compound, symmetry, system, functional, remark, result
product complex (PC) for the ligand exchange W(CH3)2F4(g) + Al(CH3)3(g) → W(CH3)3F3(g) + Al(CH3)2F(g), -, spin singlet, ωB97X-D3(BJ), -, Al-F distance (bond that the reaction forms) 1.81 Å; Al-F Mayer bond order (bond that the reaction forms) 0.59
"Zr(NEtMe)4 adsorbed on GaN(0001), with OH on three in four of the top Ga atoms and H2O on the rest", -, "coverage 0.95 per nm², reacted: ZrC12H34N4 (with H2 from the surface, on O)", rev-vdW-DF2//r²SCAN+rVV10, "not checked against measurements; the slab has an unscreened polarization field; the surface is metastable, as it has a lower form; other products may be lower", reactive adsorption energy from the gas (negative if exothermic) -1.80 eV
vanadium adatom on hafnium (0001), -, -, transition-state theory on r²SCAN+rVV10 with PBEsol's prefactor, "this method missed its lab check on barriers; the slab's magnetism may be an artefact; only a scale, as the barrier is under 3 kT", rate per path of hopping in the easiest direction (100 °C) 9.1e+10 s⁻¹; rate per path of hopping in the easiest direction (250 °C) 2.1e+11 s⁻¹; rate per path of hopping in the easiest direction (400 °C) 3.4e+11 s⁻¹
Ge dangling bond back-bonded to three Ge atoms near the SiO2/Ge(001) interface, -, "1.1 Å into the Ge from interface 2, total charge +1, reaction: Ge-H + H in a bond of the channel → bare Ge + H2", r²SCAN + harmonic transition-state theory, one path at one site in one model; only H's modes are counted; no tunnelling; not checked against measurements, "kinetic isotope effect on the forward rate, hydrogen over deuterium (at 125 °C) 1.9; kinetic isotope effect on the forward rate, hydrogen over deuterium (at 400 °C) 1.6"
Ge on Si's site near the interface of SiO2 on Si0.75Ge0.25(001) strained to Si, -, "d = 5.8 Å from interface 1 into a-SiO2, local coordination 4 × O", TASK, one site in one model; shallow levels aren't counted, stable charge across the gap of Si0.75Ge0.25 0.00 e
ZnTe, -, "C incorporated on the Zn sublattice, 1 × 10²⁰ neutral defects per cubic centimeter", PBEsol (partly with r²SCAN force constants) + T-matrix and Boltzmann transport, "the same calculation in r2SCAN missed its lab check; from a small supercell, whose images affect the defect strongly", reduction of the lattice thermal conductivity at 300 K 49 %; added thermal resistivity at 300 K 45 m K/kW
β-Ga2O3, -, "interstitial Fe, orientation-averaged, defect charge +3, spin moment 5 μ_B, concentration 1·10²⁰ cm⁻³, neglecting scattering by free electrons and holes", PBEsol (partly with r²SCAN force constants) + T-matrix and Boltzmann transport, "the same calculation in r2SCAN missed its lab check on dopants that give free carriers; the defect's scattering is probably a little low; leaves out scattering by the defect's spin or reorientation; probably a little high, from the phonon mesh; rough, as a distortion around the defect is nearly unstable", reduction of the lattice thermal conductivity at 300 K 36 %; added thermal resistivity at 300 K 33 m K/kW
an extra Ta atom in amorphous Ru70Ta30, -, "relaxed from the largest voids, mean over sites", PBEsol on r²SCAN geometries, not checked against measurements; a learned potential made the glass; other atoms move most in some hops, solution energy at the easiest hop's saddle (against bulk Ta) 1.62 eV
O vacancy near the interface of monoclinic-phase HfO2(001) on an amorphous SiO2 layer, -, "2.2 Å into the amorphous SiO2 from interface 1, total charge 0, reaction: among the atoms of Si-Si + HCl, a step that breaks Si-Si and Cl-H and forms Hf-Cl, Hf-O, Si-Cl, Si-O and Si-H", r²SCAN+rVV10 + transition-state theory with a kT/h prefactor, one path at one site in one model; a more direct path may be much lower; HSE06 and r2SCAN have different tops; r2SCAN's zero-point terms may not suit the hybrids; not checked against measurements, log10 of the zero-point-corrected forward rate per second (at 125 °C) -2.7; log10 of the zero-point-corrected forward rate per second (at 400 °C) 3.9; log10 of the zero-point-corrected reverse rate per second (at 125 °C) -30.2; log10 of the zero-point-corrected reverse rate per second (at 400 °C) -12.3
gas-phase protolysis Ti(CH3)2Cp2 + HI → Ti(CH3)Cp2I + CH4, -, -, ωB97X-D3(BJ), -, "transition-state entropy at 298 K and 1 bar (relative to the separated reactants, singlet path, step 2 of 2) -139.7 J/(mol K); zero-point contribution to the transition-state enthalpy (relative to the separated reactants, singlet path, step 2 of 2) 19.9 kJ/mol"
normal spinel MgAl2O4, -, "Zr incorporated on the Mg sublattice, μ_i = μ_i(pure element) for every species", rev-vdW-DF2 with HSE06 band edges, not checked against measurements, formation energy with Fermi level in mid gap 0.41 eV; most stable charge with Fermi level in mid gap 2 e
formation of Ge(OH)3(ONH2) and SiH4 from NH2OH and Ge(OH)3(SiH3) in aqueous solution, -, "1 M undissociated species in pure water, implicit solvent only", ωB97M-V/C-PCM//B3LYP-D4, checked against only a few measurements, Gibbs energy of reaction at 25 °C -21.6 kJ/mol
a-In-Zn-O (cation ratio In:Zn = 1:3), -, "In atom (with a share of the trapped electrons; neighbours O at 2.14, 2.18, 2.26 and 2.41 Å; nearest metal In at 2.93 Å; 2.09 Å from the defect) at an O vacancy (charge 0; the missing O was bonded to 2 In and 1 Zn; nearest metals In at 2.0 Å, In at 2.1 Å, Zn at 2.6 Å, Zn at 2.8 Å and Zn at 3.4 Å)", HSE06 ΔSCF on r²SCAN geometries, not checked against measurements; a learned potential made the glass; it may ionize in a larger cell, core-level In 3d binding-energy shift (relative to its element's mean in the defect-free film) -0.62 eV
net reaction W(C6H6)2(gas) + 9 CH3OH(gas) → W(solid) + 9 CO(gas) + 12 CH4(gas), -, -, CCSD(T) with measured sublimation enthalpies, -, reaction enthalpy at 298 K -4.97 eV
NbSi2, P6_222, "dissolved Sb, rich limits from the elemental reference phases or the onset of spontaneous vacancy formation, neglecting secondary compound phases", r2SCAN, this method missed its lab check, "equilibrium activation energy of diffusion by Si vacancies, from its most stable site (Nb-rich) 2.15 eV; equilibrium activation energy of diffusion by Si vacancies, from its most stable site (Si-rich) 2.95 eV"
bare monoclinic WO3(001), -, "recoil ejection of O from the surface, kick along the outward normal to the O atom, which has 1 O-W bond to the surface and is outermost, 1.08 nm² cell at 0 K", r²SCAN+rVV10 on r²SCAN geometries, not checked against measurements, frozen-atom removal energy (to take neutral O far away with every atom frozen) 7.89 eV
TaN(001)/a-HfO2/TaN(001) stack with 4.8 extra O atoms per nm², -, O atom (bonded to 1 Si at 1.64 Å and 2 Hf at 2.08 to 2.20 Å; bonded to the added Si; 4.3 Å into the amorphous HfO2 from the electrode's outer plane) at Si on Hf's site (3.0 Å into the amorphous HfO2 from the electrode's outer plane) in a stack, LAK ΔSCF on r²SCAN geometries, "atoms' shifts narrowly missed their lab check; one small model of the interface; the stack has a lower, rebuilt form; includes a wider rearrangement of the stack; the shift's zero is unsure by a few tenths of an eV", core-level O 1s binding-energy shift (relative to the mean line 3 to 5.5 Å from the metal in the amorphous HfO2 without the defect) 0.83 eV
lattice diffusion of Ga in Ru, -, -, PBEsol, the same calculation in r2SCAN missed its lab check, activation energy including any defect formation 4.94 eV
Mo, Im-3m, "ordered alloy with Sc on 1 of 16 Mo sites, Mo15Sc (Pm-3m), neutral cell, [100] uniaxial tension with lateral and shear stresses relaxed", PBEsol, not checked against measurements; earlier instabilities weren't tested, ideal tensile strength (first peak of the true stress) 28.0 GPa; engineering tensile strain at the peak stress 13.2 %; change in the ideal tensile strength from the pure host's -7.1 %
WC, P-6m2, "randomly placed Ta atoms on W sites, 11.8 defects per 100 lattice sites, i.e. 24% of the W sublattice", r²SCAN on PBEsol geometries, -, density of states at the Fermi level 0.34 states/(eV atom)
"TiSi2(C54)(001), rearranged from the bare surface, at 7.7 adsorbed I per nm²", -, 1.57 nm^2 surface supercell, r²SCAN+rVV10, "a rebuilt layer, which a real surface needn't reach; from a provisional projection", "mean ICOHP of the intact back bonds to Si, Ti before the modification (surface Si bonded to 1 I of the added atoms) -2.75 eV; mean ICOHP of the intact back bonds to Si, Ti after the modification (surface Si bonded to 1 I of the added atoms) -2.35 eV"
amorphous In-Ga-Zn oxide (In:Ga:Zn = 1:2:1), -, "Zn atom (bonded to 4 O at 1.99 to 2.14 Å), defect-free, quenched sample 5", LAK on r²SCAN geometries, such values missed their lab check; a learned potential made the glass, quadrupole coupling C_Q of ⁶⁷Zn -24.5 MHz
HfB2, P6/mmm, "N_i migration, parallel to the (001) plane, where diffusion is fastest, p(N2) = 1 bar, dilute limit, compound formation neglected", r²SCAN + harmonic transition-state theory, not checked against measurements; a lower path may have been missed, log10 of the permeability in atoms/(m s) (100 °C) -49.0; log10 of the permeability in atoms/(m s) (400 °C) -19.4; log10 of the permeability in atoms/(m s) (800 °C) -5.5
an extra Ni atom in amorphous HfSiO4, -, Fermi level at mid-gap, r²SCAN+rVV10 on r²SCAN geometries, not checked against measurements; a learned potential made the glass, most stable charge state 1 e
layered hexagonal (held flat) AlN with B on 8.33% of the cation sites and La on 8.33% of the cation sites, -, "stress-free, one quasi-random Al40B4La4N48 cell", PBEsol, not checked against measurements, energy relative to the wurtzite phase 259.2 meV per formula unit
fluorinated monoclinic HfO2(-111) surface (18.3 F/nm²), -, "surface Hf atom (bonded to 5 F and 2 O, and to C of the adsorbate; 0.8 Å below the adsorbate-free surface's top heavy atom) beside intact adsorbed MgCp2, areal coverage of 0.76 per square nanometer", HSE06 ΔSCF on r²SCAN+rVV10 geometries, "its lab check passed, but had no case like this; the surface is metastable, as it has a lower form; partly dissociated, with a bond stretched by over 18%; its calibration, in a metal, may not carry over; a bond of the surface opens; less sure, as electrons probably drifted into a level that the hole pulls down; less sure for a transition metal in a compound", "core-level Hf 4f7/2 binding energy (from the vacuum level of the adsorbate-free surface, calibrated to one measured line) 25.37 eV"
amorphous In2O3, -, "In atom (bonded to 5 O; 3.08 Å from the defect) at interstitial H (charge -1; as H on metal; nearest metals In at 1.8 Å, In at 2.0 Å, In at 2.9 Å, In at 3.1 Å and In at 3.1 Å)", HSE06 on r²SCAN geometries, "such values missed their lab check, which had only other elements; a learned potential made the glass; usually not the lowest form at this charge; includes a lasting rearrangement of the glass", quadrupole coupling C_Q of ¹¹⁵In 288 MHz
m-ZrO2, -, "Ca incorporated on the Zr sublattice neighboring a vacant O site, charge +1, spin 1/2, on the O site with 3 Zr at a mean 2.09 Å, about C1 symmetry, nucleus: O with 2 Zr at 1.98 to 2.08 Å and 1 Ca at 2.27 Å, 2.83 Å from the atom with the most spin", HSE06, this charge is never the stable one, principal ¹⁷O hyperfine value (smallest in size) -0.27 MHz; principal ¹⁷O hyperfine value (middle in size) -0.53 MHz; principal ¹⁷O hyperfine value (largest in size) -16.7 MHz; core-polarization part of the isotropic ¹⁷O hyperfine coupling 4.44 MHz
P63mc phase of GaN incorporating 1.2×10²¹ Zr atoms per cm³ in place of 2.78% of its Ga atoms, -, "regularly spaced neutral dopants, constrained to the pristine r2SCAN cell", r2SCAN, not checked against measurements, mean linear lattice strain if the cell were freed 0.516 %; lattice strain along c if the cell were freed 0.469 %; lattice strain perpendicular to c if the cell were freed 0.539 %; linear lattice strain per dopant density 4.23 Å³; theoretical change in the band gap from the dopants' lattice strain alone -0.102 eV
N on O's site with added F near the interface of amorphous Al2O3 on amorphous InGaZnO4, -, 6.5 Å into the amorphous InGaZnO4 from interface 1, HSE06, one site in one model; its depth differs with its charge, "net spin moment (charge state +5) 1 μB; largest Hirshfeld spin of one atom, on N (charge state +5) 0.43 μB"
(101) surface of α-cristobalite SiO2 with 4.9 Q³ silanols/nm², -, "band of the Si-O stretch of OH bonded to Si (mixed with the bend of OH bonded to Si; motion of the slab's own bonds; the higher in wavenumber of 2 such; 5 modes per cell) at the reacting site before the step B-O-H* + HfCl4 → B-O-HfCl3* + HCl (earlier: BCl3 binds at O-H and loses Cl as HCl, then H2O replaces the grafted group's Cl with OH, releasing HCl (twice)), supercell cross-section 1.6 nm²", PBEsol, "not checked against measurements; rough, from few k-points", "infrared intensity (per cell, summed over both in-plane directions) 440 km/mol"
amorphous InGaZnO4 with 6.9 OH/nm², -, "band of the Ga-O stretch of OH bonded to Ga (2 modes per cell) at the reacting site after the step O-HfCl3* + H2O → O-HfCl2(OH)* + HCl (earlier: HfCl4 binds at O-H and loses Cl as HCl), supercell cross-section 1.2 nm²", r²SCAN+rVV10, "such values missed their lab check in r2SCAN+rVV10; one small patch, and a learned potential made the glass; other bonds also changed, which the equation doesn't show; the product may have lower forms", harmonic wavenumber of the band's lowest mode 633 cm-1; harmonic wavenumber of the band's highest mode 654 cm-1